## Al2O3-on-GaN heterostructure with (0001) substrate orientation, N atom (bonded to 4 Ga at 1.94 to 2.06 Å; 2.3 Å from the defect's centre; 1.4 Å into the GaN from the interface at the Ga face (0001) of GaN) at interstitial H (charge -1; 2.7 Å into the GaN from the interface at the Ga face (0001) of GaN) in a stack
HSE06 ΔSCF results
remark: atoms' shifts narrowly missed their lab check; one small model of the interface; the glass has partly ordered
N 1s core-level shift relative to the mean binding energy inside defect-free GaN: -0.50 eV

## hydroxylated α-Al2O3(0001), with 15.3 bridging OH per nm², reaction O-H* + O-La(OH)2* → (O)2La(OH)* + H2O (condensation; following O-H* + LaCp3 → O-La(C5H5)2* + CpH and then O-La(C5H5)2* + H2O → O-La(C5H5)(OH)* + CpH and then O-La(C5H5)(OH)* + H2O → O-La(OH)2* + CpH; the grafted La is bonded to one O and two OH of the surface), 1.37 nm² cell
RPBE//r²SCAN+rVV10 results
remark: not checked against measurements
activation energy: 0.65 eV
reverse energy barrier from the product state before desorption: 0.10 eV
overall barrier for reaction and desorption, taken as the largest uphill energy difference from any earlier to any later state: 1.14 eV

## 4H-SiC (space group P6_3mc, hexagonal), Re(Si) center, 4H polytype, charge +1, spin 1, on the quasi-cubic site of Si, about C3v symmetry, nucleus: C with 4 Si at 1.87 to 1.90 Å, 4.75 Å from the atom with the most spin, mean of 6 alike
DD-PBE0 on HSE06 geometries results
isotropic HFCC for ¹³C: 1.58 MHz
¹³C anisotropic hyperfine parameter b (A∥ = a + 2b): 0.25 MHz
spin density integrated over the atom's Voronoi cell: 0.003 electrons

## bare rutile TiO2(110), ordered monolayer of the carboxylic acid C3H6O2 (R-COOH → RCOO* + H*, R = ethyl, H* on a surface anion)
rev-vdW-DF2 results
remark: not checked against measurements; sensitive to the slab's thickness; a small difference, which magnifies errors; at one density or more, protons moved, so the layer isn't quite the equation's product
incremental reaction energy per added molecule (2.61 → 3.49 nm⁻², negative if exothermic): -1.4 eV

## As on Ga's site near the interface of HfO2 on GaAs(110), 1.1 Å into the GaAs from interface 2, the lower (110) face of GaAs against HfO2, at a site bonded to 3 As + 1 O
HSE06 results
remark: one site in one model; one charge is only metastable; includes a wider rearrangement of the stack; the defect moves or rebonds away from this site; not converged with the cell's size; this method missed its lab check; includes rebonding
vertical CTL from q = -3 to q = -4 with respect to the GaAs VBM: 1.96 eV
E_rel (q: -3 → -4, after the vertical transition): 0.51 eV
vertical CTL from q = -4 to q = -3 with respect to the GaAs VBM: 0.94 eV
E_rel (q: -4 → -3, after the vertical transition): 0.51 eV
offset ΔQ of the potential energy minima in the configuration coordinate diagram, -3/-4: 5.7 amu^½ Å

## bare ruthenium (0001) substrate, band of the skeletal bend at C bonded to O and W (mixed with the skeletal bend at W bonded to five C and four Ru; the higher in wavenumber of 2 such; 5 modes per cell) at the reacting site after the step W(CO)6 → W(CO)5* + CO*, supercell cross-section 1.0 nm²
r²SCAN+rVV10 results
remark: such values missed their lab check in r2SCAN+rVV10; the product may have lower forms
lower end of the band's harmonic frequency range: 445 cm^-1
highest harmonic frequency in the band: 515 cm^-1

## hydroxylated α-cristobalite SiO2(101) (single silanols, 4.9 OH/nm²), reaction O-H* + LaCp3 → O-La(C5H5)2* + CpH (first ligand exchange), slab area 1.63 nm² per cell
HSE06-D3(BJ)//r²SCAN+rVV10 with a ωB97M-V cluster correction results
remark: r2SCAN+rVV10 missed its lab check on barriers
intrinsic activation energy (adsorbed state to transition state): 0.93 eV
energy of the transition state with respect to the infinitely separated reactants: -0.80 eV
reverse energy barrier from the product state before desorption: 0.64 eV

## hydrogen-free a-SiOC containing 9 at.% carbon (Si42C10O64 cell), reaction Si-O + HBr → Si-Br + H-O of one molecule with one Si-O bond, at the bond with the lowest TS energy found
PBE0-D3(BJ) on r²SCAN+rVV10 geometries results
remark: barely checked against measurements; the glass is a bond-switching model; probably about 0.2 eV too low, to judge by coupled cluster on molecules
activation energy relative to the molecule's lowest-energy state next to the bond: 0.52 eV

## wurtzite GaN (space group P63mc), As on N's site next to B on Ga's site, charge +1, spin 1/2, about Cs symmetry, nucleus: Ga with 4 N at 1.95 to 2.10 Å, 3.12 Å from the atom with the most spin
r²SCAN on HSE06 geometries results
CQ(⁶⁹Ga): 20.4 MHz
spin density integrated over the atom's Voronoi cell: 0.000 electrons

## freestanding (-111)-oriented monoclinic ZrO2 (P21/c) thin film with a thickness of 6 cation layers, 1 Si (on Zr) per 89 Å² 2×1 cell, clean faces, dopants in the first cation layer
one-shot HSE06 on r²SCAN+rVV10 orbitals and geometries results
remark: not checked against measurements
dissolution energy of SiO2 (α-cristobalite) with formation of monoclinic ZrO2: 0.850 eV per Si

## wurtzite ZnO (space group P63mc), Tc on Zn's site, charge +1, spin 2, about Cs symmetry, nucleus: Zn with 4 O at 1.93 to 2.03 Å, 2.99 Å from the atom with the most spin, mean of 2 alike
PBEsol on HSE06 geometries results
remark: the isotropic part lacks core polarization
⁶⁷Zn isotropic hyperfine interaction A_iso: 5.96 MHz
axial hyperfine parameter b(⁶⁷Zn) (where A∥ = a + 2b): 0.12 MHz

## GaN (space group P63mc) doped with 2.7×10²¹ cm⁻³ Sn (6.25% of the N sublattice), periodic charge-neutral doping, pristine r2SCAN lattice constants, SOC not included
HSE06 on r²SCAN geometries results
remark: not checked against measurements
Sn contribution to the conduction band minimum: 0.8 %
minority-minus-majority spin splitting of the conduction band minimum (CBM): 0.026 eV

## (001)Si/SiO2 structure, Si dangling bond (backed by three Si, a model of the Pb1 centre) with added S (charge +1; at the interface; nearest its centre are S at 1.1 Å, Si at 1.1 Å and Si at 2.4 Å) in a stack
PBEsol on HSE06 geometries results
remark: atoms' shifts narrowly missed their lab check; one small model of the interface
initial-state O 1s BE with the defect minus that without it, for one atom 4.0 Å from the defect center: 0.24 eV
initial-state Si 2p BE with the defect minus that without it, for one atom 4.2 Å from the defect center: 0.14 eV
defect-induced O 1s core-level binding energy shift (initial-state approximation, single atom at 4.2 Å from the defect centre, lower-valued of 2 groups there): 0.13 eV
initial-state ΔBE(O 1s) due to the defect (single atom, higher ΔBE of 2 site types 4.2 Å from defect center): 0.19 eV
initial-state Si 2p BE with the defect minus that without it, for one atom 4.6 Å from the defect center: 0.32 eV

## tetragonal Os-Al compound Os2Al3 (space group I4/mmm, tetragonal), N at a vacancy of Os near Os on Al's site, replacing one 2a Al atom
r²SCAN results
remark: it's magnetic in only some functionals
distance from the N defect atom to the nearest Os site of the perfect lattice: 1.29 Å

## Al(CH3)2Cl* → Al(CH3)Cl* + CH3* over NiAl(110) terminated by Al and Ni, cyclopentadienyl precoverage 3.7 nm⁻², cell cross-section 1.64 nm^2
rev-vdW-DF2 results
remark: this method missed its lab check on clean surfaces' barriers; it binds differently on the clean surface; the clean surface's cell may differ in width
ΔΔE_TS (covered − clean, each vs. gas phase): 1.16 eV

## single N atom inserted into amorphous TiN, mean of the supercells, without zero-point correction
r²SCAN results
remark: not checked against measurements; a most stable site has a host atom moved to another place, and a lower one may have been missed; a learned potential made the glass
solution energy Es per dissolved atom at the energetically preferred site, from N2 gas: -2.39 eV

## B1 PbS, Si(Pb) center
DD-RSH-CAM + a hydrogenic model with r²SCAN's band mass results
remark: spin-orbit coupling matters here, and is left out; this method missed its lab check
E(2+/+) - E_VBM: 0.59 eV
E_CBM - E(2+/+): 0.00 eV
E(+/0) - E_VBM: 0.59 eV
E_CBM - E(+/0): 0.00 eV

## zinc-blende ZnSe (space group F-43m), Cr on Zn's site, net spin 3 μB at charge +1 and 4 μB at charge 0
DD-r²SCAN results
remark: such values missed their lab check
Franck–Condon shift dFC in charge state +1, from the geometry of charge state 0: 0.34 eV
electron–phonon coupling strength (Huang–Rhys factor) in charge state +1, from the geometry of charge state 0: 21
effective phonon frequency ħΩ for charge state +1 in the +1/0 configuration coordinate diagram: 15 meV
Franck–Condon shift dFC in charge state 0, from the geometry of charge state +1: 0.36 eV
electron–phonon coupling strength (Huang–Rhys factor) in charge state 0, from the geometry of charge state +1: 21
effective phonon frequency ħΩ for charge state 0 in the +1/0 configuration coordinate diagram: 15 meV

## amorphous ternary oxide containing indium and zinc in a mole ratio of 1 to 3, O atom (neighbours Zn at 2.01 Å (which has 4 O), Zn at 2.01 Å (5 O), In at 2.09 Å (5 O), Zn at 2.10 Å (4 O)), no defects, quench #6, broadening = 1 eV, energy calibrated to expt. ZnO peak
r²SCAN with half a core hole results
remark: not checked against measurements; a learned potential made the glass
cross section at the 1st of 4 maxima in the O K-edge NEXAFS spectrum: 1.23 Mb
maximum cross-section σ_max of O K-edge absorption peak 2 of 4: 0.91 Mb
O K-edge XANES peak cross-section (peak 3 of 4): 0.58 Mb
photoabsorption cross-section σ at O K-edge peak 4 of 4: 0.54 Mb

## Mo((CH3)3CN)2(N(CH3)2)2 adsorbed on Mo(321) precovered with 5.4 CO per nm², cell cross-section 1.67 nm^2
optB88-vdW//rev-vdW-DF2 results
remark: the same calculation in rev-vdW-DF2 missed its lab check on clean surfaces
chemisorption or physisorption energy (negative if bound): -3.52 eV

## the aqueous cleavage of the Si-Si bond of Si(OH)3-Si(SiH3)2GeH3 (a cluster model of SiGe) by OH⁻, 3 further explicit waters, etchant at 1 mol/L, associative path
ωB97M-V/C-PCM//B3LYP-D4 results
remark: this method missed its lab check; in ωB97M-V/SMD it lies below a neighboring minimum, so is no barrier from that side
Gibbs free energy of TS2 (Si–Si bond cleavage) relative to the separated reactants at 25 °C: -6.3 kJ mol⁻¹

## S vacancy with 2 F atoms added near the interface between amorphous Al2O3 and monolayer MoS2, defect depth 1.5 Å from interface 1, host monolayer MoS2
TASK results
remark: one site in one model; one charge is only metastable; includes a wider rearrangement of the stack; an unsure charge correction; its depth differs with its charge; the same calculation in HSE06 missed its lab check
ε(-1/-2) − E_VBM (monolayer MoS2): 2.11 eV

## amorphous In-Ga oxide (In:Ga = 3:1), O atom (bonded to 2 In and 1 Ga; 3.34 Å from the defect) at interstitial H (charge -1; as a hydroxyl; nearest metals Ga at 2.7 Å, Ga at 2.7 Å, In at 2.8 Å, In at 2.8 Å and Ga at 3.2 Å)
HSE06 on r²SCAN geometries results
remark: such values missed their lab check; a learned potential made the glass; metals trap two of the electrons, and in HSE06 such forms are almost never as stable as charge +1; includes a lasting rearrangement of the glass
nuclear quadrupole coupling constant C_Q of ¹⁷O: 5.35 MHz

## non-crystalline In–Ga–Zn oxide with [In]:[Ga]:[Zn] = 2:1:3, In atom (bonded to 5 O; to 6 O without the defect; 2.66 Å from the defect) at an O vacancy (charge +2; the missing O was bonded to 2 In and 1 Zn; nearest metals Zn at 2.4 Å, Zn at 2.6 Å, In at 2.7 Å, In at 3.0 Å and In at 3.1 Å)
r²SCAN results
remark: such values missed their lab check, which had only other elements; a learned potential made the glass
¹¹⁵In quadrupolar coupling constant C_Q: 305 MHz
η (EFG): 0.58

## β-Si3N4(0001) terminated with 6.0 NH2 and 6.0 NH groups per nm², reaction N-W(NtBu)2(NMe2)* + NH3 + NH3 → N-W(NtBu)2(NH2)* + HNMe2 + NH3 (co-reactant's ligand exchange; following N-H* + W(NtBu)2(NMe2)2 → N-W(NtBu)2(NMe2)* + HNMe2; the grafted W is bonded to one NH of the surface), slab area 1.50 nm² per cell
r²SCAN+rVV10 results
equilibrium length of the product's newly created W-N bond: 1.96 Å

## non-crystalline In–Ga–Zn oxide with [In]:[Ga]:[Zn] = 1:2:1, O atom (bonded to 3 Ga; 2.58 Å from the defect) at an O vacancy with two H 2.2 and 4.7 Å away (charge +2; as one H on metal and a hydroxyl; the missing O was bonded to 2 In, 1 Ga and 1 Zn; the metals nearest to the vacant site are Zn at 2.0 Å, Ga at 2.1 Å, In at 2.5 Å, In at 2.9 Å and Ga at 3.2 Å)
LAK on r²SCAN geometries results
remark: such values missed their lab check; a learned potential made the glass
nuclear quadrupole coupling constant C_Q of ¹⁷O: 4.98 MHz

## bare ZrN(100), ordered monolayer of the thiol C8H18S (R-SH → RS* + ½ H2, R = octyl), 4.77 molecules per nm², 1 per cell
optB88-vdW on rev-vdW-DF2 geometries results
remark: not checked against measurements; noisy by about 0.05 eV
substrate work function before coating: 2.71 eV

## pre-reactive complex for the oxidative addition reaction NiCl2 + SiH2Cl2 → NiH(SiHCl2)Cl2 in the gas phase, on the triplet surface
PBE0-D3(BJ)//ωB97X-D3(BJ) results
remark: not checked against measurements
H(298 K) − ΣH(free reactants, 298 K): -42.0 kJ mol⁻¹

## metal-ferroelectric-metal stack of (001)-oriented P4mm PbTiO3 and Ir(001) electrodes at zero bias, TiO2-terminated bottom, PbO-terminated top, 16 cation monolayers, fcc Ir electrodes strained to match the film, abrupt single-domain supercell
r²SCAN+rVV10 results
remark: not checked against measurements; carriers spilled into the film in r2SCAN+rVV10, so barriers and fields reflect a pinned band edge, not the interface
change in mean electron barrier of both interfaces on polarization reversal (Pup − P_down): 0.75 eV
top-electrode voltage that equalises the energies of the two polarisation states (to first order): 0.67 V

## O at an interstitial site in a-InGaZnO4, average over sites
HISS + transition-state theory with r²SCAN prefactors results
remark: a learned potential made the glass; not checked against measurements; it may sooner change its charge at some sites; a lower hop is often missed
log10 of the lowest-barrier hop rate per second, charge -2, spare oxide ion moving on, at 100 °C: -0.9
log10 of the lowest-barrier hop rate per second, charge -2, spare oxide ion moving on, at 250 °C: 3.2
log10 of the lowest-barrier hop rate per second, charge -2, spare oxide ion moving on, at 400 °C: 5.4

## H–Si(100)(2×1) with one Si–H bond per dimer atom, band of the bend of CH bonded to two C and Ru (mixed with the C-C stretch of CH bonded to two C and Ru; the 4th highest in wavenumber of 6 such; 2 modes per cell) at the reacting site after the step Si-H* + RuCp2 → Si-Ru(C5H5)* + CpH, supercell cross-section 1.2 nm²
GGA-PBEsol results
remark: not checked against measurements; the product may have lower forms
infrared intensity per cell for polarization perpendicular to the surface: 2.1 km/mol

## Pt(MeCp)Me3 adsorbed on hydroxylated β-Ga2O3(010), with 5.8 terminal OH and 5.8 bridging OH per nm², coverage 0.73 per nm², intact
r²SCAN+rVV10 results
shortest nonbonded C···Ga distance between adsorbate C and surface Ga: 2.99 Å
maximum change in Pt–C bond length upon adsorption: 0.016 Å